First-principles data

crystal	space group	system	method	remark	result
w-AlN	-	pair made of a Mg-on-Al substitution and a Si-on-Al substitution, charge state 0	DFT-r2SCAN	-	mean Bader charge on 2 Al atoms at 3.4 Å from the defect centre 2.40 e; mean Bader charge on 5 Al atoms at 4.1 Å from the defect centre 2.40 e
gaseous Co(CO)2(NO)(NH3)	-	name: amminedicarbonyl(nitrosyl)cobalt	G0W0@ωB97X-D3(BJ)//ωB97X-D3(BJ)	not checked against measurements; spin-contaminated	binding energy of occupied level 7 counted down from the HOMO, degenerate levels counted once 13.1 eV; binding energy of occupied level 8 counted down from the HOMO, degenerate levels counted once 13.3 eV; binding energy of occupied level 9 counted down from the HOMO, degenerate levels counted once 13.9 eV; binding energy of occupied level 10 counted down from the HOMO, degenerate levels counted once 14.0 eV; binding energy of occupied level 11 counted down from the HOMO, degenerate levels counted once 14.4 eV; binding energy of occupied level 12 counted down from the HOMO, degenerate levels counted once 14.6 eV
the gas-phase dissociative electron attachment e⁻ + MgCpCl → MgCp + Cl⁻	-	-	CCSD(T)//ωB97X-D3(BJ)	not checked against measurements	thermodynamic energy threshold E_thr at 0 K 1.35 eV
VN	P-6m2	dissolved Na, rich limits set by the pure elements or spontaneous vacancies, ignoring other compounds	PBEsol on r²SCAN geometries	not checked against measurements; a structure wasn't relaxed in its final electronic state; this route is in doubt	activation energy for interstitial diffusion at equilibrium under V-rich conditions, referenced to the most stable site 6.66 eV; activation energy for interstitial diffusion at equilibrium under N-rich conditions, referenced to the most stable site 9.42 eV
zinc-blende ZnS	-	Ti-on-Zn substitution, charge-state-specific ground-state geometry	DFT-HSE06	not checked against measurements	(+2/+1) charge transition level above the VBM at -1.5% hydrostatic volume change 0.624 eV; (+2/+1) charge transition level above the VBM at +1.5% hydrostatic volume change 0.696 eV; ε(+2/+1) − E_VBM at -2% (001) biaxial strain, lowest-energy orientation 0.542 eV; ε(+2/+1) − E_VBM at +2% (001) biaxial strain, lowest-energy orientation 0.593 eV; thermodynamic transition level (+2/+1) relative to the valence band maximum, uniaxial stress along [110] giving -1% strain, energetically preferred orientation 0.602 eV; thermodynamic transition level (+2/+1) relative to the valence band maximum, uniaxial stress along [110] giving +1% strain, energetically preferred orientation 0.642 eV
ZrSe₂-supported ZrSSe layer (Se-Zr-S upward) in AbC AcB registry	-	anion positions in capital letters, lowest plane first, strained to remove the lattice mismatch	optB86b-vdW	not checked against measurements	valence band maximum with respect to the top-surface vacuum level -5.513 eV; conduction band edge Ec relative to the vacuum level on the upper side -5.265 eV
bare In₀.₅Ga₀.₅As(110)	-	reaction AsH3(g) → AsH2* + H* (dissociative adsorption; AsH2 goes to the Ga atom and H to the As atom) at two bonded surface atoms (bare Ga and bare As), 1.46 nm² surface cell	rev-vdW-DF2//r²SCAN+rVV10	r2SCAN+rVV10 missed its lab check on barriers; one random arrangement of the alloy	Ea from the adsorbed state 1.04 eV; saddle-point energy relative to the separated reactants 0.57 eV; barrier for the reverse reaction 0.72 eV
Ru(0001), with a quarter layer of O in hcp hollows (2×2)	-	band of the skeletal bend at CH bonded to two C and Ru (mixed with the antisymmetric Ru-C stretch of CH bonded to two C and Ru; 4 modes per cell) at the reacting site after the step RuCp2 → Ru(C5H5)* + C5H5*, 1.0 nm² cell	DFT-PBEsol	such values missed their lab check in r2SCAN+rVV10; the product may have lower forms	harmonic vibrational frequency (intensity-weighted average) 587 cm^-1
otherwise adsorbate-free GaAs(110) slab with an applied in-plane strain of −1.5%	-	reaction CH3* + H* → CH4(g) (recombinative desorption) at two bonded surface atoms (Ga-CH3 and As-H), 1.31 nm² surface cell	r²SCAN+rVV10	not checked against measurements	reaction energy to the separated products -0.18 eV; energy of reaction to the adsorbed products (desorption not included) -0.36 eV; desorption energy of the gas-phase product 0.18 eV
zinc-blende SiGe	-	pair made of a B-on-Si substitution and a Si-site vacancy, chemically ordered alloy, total spin moment of 0 μ_B in the +1 charge state and 1 μ_B in the 0 charge state	DD-r²SCAN	the same atoms are lower as another defect; such values missed their lab check	vertical emission energy for radiative capture of an electron by the defect in charge state +1 0.91 eV; vertical valence-band-to-defect transition energy, initial charge +1 0.18 eV
C	Fd-3m	interstitial Cu at the intrinsic stacking fault on (111), charge state +1	r²SCAN (VASP)	not checked against measurements	ΔE_seg, most favourable site in the fault, negative values favouring segregation -1.180 eV
α-cristobalite SiO2(101) with 4.9 single silanols per nm²	-	O atom (in ClHOSb; bonded to H and Sb; accepting an H bond from O, donating an H bond to O) of the adsorbed product of the step O-SbCl2* + H2O → O-SbCl(OH)* + HCl (earlier: SbCl3 binds at O-H and loses Cl as HCl), coverage 0.61 per nm²	r²SCAN ΔSCF on r²SCAN+rVV10 geometries	its lab check passed, but had no case like this; the product may have lower forms; less sure, as electrons probably drifted into a level that the hole pulls down	O 1s core-level binding energy (CLBE, from the surface's pre-adsorption vacuum level, aligned to one measured peak) 537.91 eV; XPS chemical shift of O 1s from the substrate component -0.06 eV; final-state relaxation term in BE(O 1s) − BE(substrate O 1s) -0.27 eV
Co	P6₃/mmc	free-standing 0.79 nm thick (0001) film, 4 atomic layers thick, top surface covered by an ordered chlorine overlayer at 9.6 atoms nm⁻², T = 300 K, current ∥ [11-20]	r²SCAN on rescaled PBEsol geometries	not checked against measurements; a lower magnetic state may have been missed; the adsorbed atoms are so close that they probably repel and overlap	Sharvin conductance per unit width with EF shifted by -0.2 eV 8.71 G₀/nm; Sharvin conductance per unit width with EF shifted by -0.1 eV 8.73 G₀/nm; Sharvin conductance per unit width with EF shifted by +0.1 eV 8.10 G₀/nm; Sharvin conductance per unit width with EF shifted by +0.2 eV 9.20 G₀/nm
shorted MIM capacitor with a wurtzite Al₀.₈₆B₀.₁₄N(0001) dielectric and Ir(111) electrodes	-	abrupt-interface single-domain slab with 8 cation planes, minority cations forming ordered zigzag chains, film lattice imposed in plane on fcc Ir, polarization directed toward higher plane numbers	r²SCAN+rVV10	not checked against measurements	Bader charge averaged over the cations in cation plane 7 2.36 e; Bader charge averaged over the cations in cation plane 8 2.31 e
otherwise H-covered Si(001)-2×1	-	reaction GeH3CH3(g) → GeH2CH3* + H* (dissociative adsorption) at neighbouring atoms of two dimers in one row (bare Si and bare Si), 2.36 nm² cell	transition-state theory on rev-vdW-DF2//r²SCAN+rVV10	r2SCAN+rVV10 missed its lab check on barriers	log10 of the rate constant in s⁻¹ from the adsorbed state at 1000 °C 11.7
oxidation by aqueous ClO⁻ of the Ge–Ge bond in germanium modeled as a GeH(OH)₂–GeH₃ cluster	-	3 additional explicit water molecules, 1 M etchant, stepwise oxidation	LC-ωPBE-D3(BJ)/SMD//B3LYP-D4	this method missed its lab check	relative Gibbs energy of the pre-reactive complex (25 °C, separated reactants as zero) 25.2 kJ mol⁻¹; relative Gibbs energy of the intermediate adduct (25 °C, separated reactants taken as zero) 44.3 kJ mol⁻¹; Gibbs energy of the second transition state relative to the separated reactants (Ge-O forms, Ge-Ge breaks and O-Cl breaks, 25 °C) 117.4 kJ/mol; Gibbs free energy change from the separated reactants to the product complex at 25 °C -339.1 kJ mol⁻¹